{"formula": "gaseous Sn(NEtMe)", "case": "name: (ethylmethylamido)tin", "xc": "binary-encounter-Bethe (BEB) theory on G0W0 levels//ωB97X-D3(BJ)", "remark": "not checked against measurements", "electron impact energy at maximum σ_ion [eV]": 64}
{"formula": "wurtzite GaN", "sg": "P63mc", "case": "B on Ga's site next to interstitial Li, charge +1, Cs symmetry, local vibrational mode: the highest of 9", "xc": "r2SCAN meta-GGA", "proportion of the vibrational mode's kinetic energy localised on the boron of the defect": 0.63, "fraction of the mode's kinetic energy on one N atom 1.58 Å from the defect B atom": 0.15, "fraction of the mode's kinetic energy on one N atom 1.79 Å from the defect B atom": 0.06, "proportion of the vibrational mode's kinetic energy localised on the lithium of the defect": 0.03, "fraction of the mode's kinetic energy on one N atom 1.69 Å from the defect B atom": 0.03, "fraction of the mode's kinetic energy on one N atom 1.67 Å from the defect B atom": 0.03}
{"formula": "reaction iPr-dad* → CH3CH(CH3)NCHCNCH(CH3)CH3* + H* on Co/Si-terminated CoSi2(110)", "case": "iPr-dad: 1,4-diisopropyl-1,4-diazabutadiene", "xc": "rev-vdW-DF2", "remark": "not checked against measurements", "energy change of the surface reaction, each species adsorbed on its own [eV]": -0.14}
{"formula": "cubic indium sesquioxide", "case": "nitrogen dopant on an oxygen site adjacent to a zinc dopant on an indium site (N_O–Zn_In), charge +3, spin 1/2, on the In site with 6 O at a mean 2.19 Å, about C1 symmetry, nucleus: O with 1 N at 1.33 Å and 2 In at 2.29 to 2.31 Å, 1.33 Å from the atom with the most spin, mean of 2 alike", "xc": "r2SCAN on HSE06 geometries", "remark": "in a test radical the isotropic part was over 25% off the all-electron value", "¹⁷O A_iso [MHz]": -26.5, "¹⁷O dipolar hyperfine coupling T (A∥ = a_iso + 2T) [MHz]": -27.9}
{"formula": "shorted FeCAP made of (001)-oriented Pca21 HfO2 and (111)-oriented, titanium-terminated TiN electrodes", "case": "8 cation planes thick, rock-salt TiN strained to fit the film, abrupt single-domain model, polarization counted from cubic fluorite, with 1/2 O added and 1/2 H added for each outermost cation at its top interface", "xc": "r2SCAN+rVV10", "remark": "not checked against measurements", "polarisation-induced change in mean electron barrier Δφ_n (both interfaces, up state minus down state) [eV]": -0.06, "energy difference between the two polarisation directions (upward minus downward) [J/m2]": -0.31, "voltage on the top electrode that equalizes the depths of the two ferroelectric wells, to first order [V]": 0.28}
{"formula": "zinc-blende GaAs", "sg": "F-43m", "case": "Ag on Ga's site, charge -1, spin 1/2, about C1 symmetry, nucleus: Ag with 4 As at 2.51 to 2.55 Å, part of the defect, 2.55 Å from the atom with the most spin", "xc": "PBEsol on HSE06 geometries", "remark": "transition-metal guests' couplings missed their lab check; sensitive to the k-mesh; the orbital term is left out, and may be large", "¹⁰⁷Ag isotropic hyperfine parameter A_iso [MHz]": 7.93, "b(¹⁰⁷Ag) (A∥ = a + 2b) [MHz]": -8.21}
{"formula": "rutile stannic oxide", "case": "aluminum dopant on a tin site adjacent to a gallium dopant on a tin site (Al_Sn–Ga_Sn), charge -1, spin 1/2, about Cs symmetry, nucleus: Sn with 6 O at 2.05 to 2.09 Å, 4.79 Å from the atom with the most spin, mean of 2 alike", "xc": "PBEsol on HSE06 geometries", "N↑ − N↓ in the atom's Voronoi cell [electrons]": 0.000}
{"formula": "wurtzite aluminium nitride", "case": "lithium dopant on an aluminum site adjacent to a lithium dopant on an aluminum site (Li_Al–Li_Al), lowest-energy configuration for each charge state", "xc": "DD-r2SCAN", "remark": "the spin is unsure; not checked against measurements", "Ω_rel for q = -1 with E_F at the valence-band maximum [Å3]": 8.8, "Ω_rel for q = -1 with E_F at the conduction-band minimum [Å3]": 1.8, "biaxial strain coefficient of the formation energy ((001) plane, tensile strain positive) in charge state -1, Fermi energy at the valence-band maximum [meV/%]": -250, "lowest slope of formation energy vs. tensile strain among defect orientations, uniaxial stress along [100], charge -1, Fermi level at the valence band maximum [meV/%]": -153, "max ∂E_form/∂ε for [100] uniaxial stress, tension positive, maximum taken over orientations, charge state q = -1, ε_F = VBM [meV/%]": 30}
{"formula": "diamond cubic Si", "sg": "Fd-3m", "case": "Au on Si's site next to interstitial Na, charge +1, spin 1/2, about Cs symmetry, nucleus: Si with 4 Si at 2.35 to 2.47 Å and 1 Na at 2.77 Å, 4.46 Å from the atom with the most spin, mean of 2 alike", "xc": "HSE06 hybrid DFT", "remark": "the ground state is unsure; the isotropic part lacks core polarization", "²⁹Si HFC A_xx (principal value of smallest magnitude) [MHz]": -6.79, "intermediate-magnitude principal value of the ²⁹Si hyperfine tensor [MHz]": -7.23, "²⁹Si A-tensor eigenvalue of greatest magnitude [MHz]": -14.1}
{"formula": "prereaction complex for gas-phase formation of RhCl4F2 and HF from RhCl3F3 and HCl by protonolysis", "case": "quartet state", "xc": "r2SCAN-D4//ωB97X-D3(BJ)", "remark": "not checked against measurements; a ground state's spin is unsure; a species has a lower, rearranged form", "298 K enthalpy referenced to the isolated reactants [kJ/mol]": -35.6}
{"formula": "reaction Rh(MeCp)(chd)* + O* → Rh(chd)* + cyclo[C(CH3)(O)CHCHCHCH]* on Rh(111) precovered with 7.6 O per nm²", "case": "1.57 nm² cell, chd: 1,3-cyclohexadiene", "xc": "RPBE//rev-vdW-DF2", "remark": "includes a transfer of charge that depends on the cell, and is probably overstated; the layer has a lower arrangement that the search missed; the barrier may be too high, as the path starts above the reactants' lowest state; the layer rearranges into a higher form than its reference, and a lower one may exist; the search may have missed a lower arrangement of the layer; the path may rise further; only an estimate, as no saddle converged", "transition-state energy relative to the separately adsorbed reactants [eV]": 3.36}
{"formula": "reaction Ir(MeCp)(chd)* → Ir(chd)* + (MeCp)* on Ir(211) precovered with 7.7 O per nm²", "case": "1.82 nm² cell, chd: 1,3-cyclohexadiene", "xc": "optB88-vdW//rev-vdW-DF2", "remark": "the same calculation in rev-vdW-DF2 missed its lab check on clean surfaces' barriers", "E_TS relative to the gas-phase reactant [eV]": -2.34}
{"formula": "gaseous NHiPr", "case": "name: isopropylaminyl radical", "xc": "binary-encounter-Bethe (BEB) theory on Hartree-Fock orbitals with an ωB97M-V threshold", "remark": "not checked against measurements; its ionization threshold is unsure", "total ionization cross section at an incident electron energy of 12 eV [Å²]": 0.153}
{"formula": "4H-SiC", "sg": "P63mc", "case": "P on C's site next to P on Si's site, on the hexagonal site of C and the quasi-cubic site of Si, net spin 1 μB at charge +1 and 0 μB at charge 0", "xc": "DD-r2SCAN", "remark": "one charge is never the lowest (negative U)", "mass-weighted lattice relaxation ΔQ between the +1 and 0 charge states [amu^½ Å]": 1.58, "maximum atomic displacement between charge states +1 and 0 [angstrom]": 0.26}
{"formula": "amorphous Si3N4 substrate covered with NH2 at 4.3 per nm² and NH at 4.3 per nm²", "case": "etch step (*N)2SiF2 + HF(g) → (*N)SiF3 + *NH (HF breaking the Si-N back bond, with a neighbouring group of the surface as the proton's relay; once the site has reacted with 1 HF), reacting Si: initial d(Si-F) = 1.59, 1.61 Å, d(Si-N) = 1.73, 1.75 Å, 1.73 Å bond broken, 1.16 nm² supercell", "xc": "RPBE//r2SCAN+rVV10", "remark": "r2SCAN+rVV10 missed its lab check on barriers; a proton is already shared or passed in the adsorbed state; its edge-sharing tetrahedra may be unusually reactive; one patch of a glass that a learned potential made; one site of one small amorphous model; the surface is metastable, as it has a lower form", "ΔE‡ relative to the adsorbed reactants [eV]": 2.19}
{"formula": "iPrOH adsorbed on hydroxylated monoclinic HfO2(001), with 7.6 bridging OH per nm²", "case": "molecularly adsorbed at 0.95 per nm²", "xc": "r2SCAN+rVV10", "remark": "not checked against measurements", "E_ad (negative values indicate attraction to the surface) [eV]": -1.28}